rock salt Al0.67Sc0.33N with compensating vacancies on 2.08% of the cation sites and compensating vacancies on 2.08% of the N sites, zero pressure, one Al<sub>31</sub>Sc<sub>16</sub>N<sub>47</sub> SQS; PBEsol (remark: the same calculation in r2SCAN+rVV10 missed its lab check); energy relative to the wurtzite phase -6.7 meV per formula unit
Zn + Hf system (two neutral atoms in free space), state: lowest found, energy reference: free atoms; scalar-relativistic ωB97M-V (remark: not checked against measurements; lacks spin-orbit coupling, which matters here); interaction energy ΔE<sub>int</sub> at 1 Å 157.1 eV; interaction energy ΔE<sub>int</sub> at 1.1 Å 99.43 eV; interaction energy ΔE<sub>int</sub> at 1.2 Å 63.88 eV; interaction energy ΔE<sub>int</sub> at 1.3 Å 41.70 eV; interaction energy ΔE<sub>int</sub> at 1.4 Å 27.78 eV; interaction energy ΔE<sub>int</sub> at 1.5 Å 18.89 eV
(11-20)-plane 180° domain wall of wz-Al<sub>0.667</sub>Sc<sub>0.167</sub>Ga<sub>0.167</sub>N, {11-20} inversion domain boundary, 240 sites, one random draw of the alloy disorder; r2SCAN+rVV10; unit-cell parameter a in the single-domain state 3.188 Å; single-domain lattice constant c 5.051 Å
gaseous SnCl(NH3), name: amminechlorotin; ωB97M-V//ωB97X-D3(BJ) (remark: not checked against measurements); adiabatic IE 6.15 eV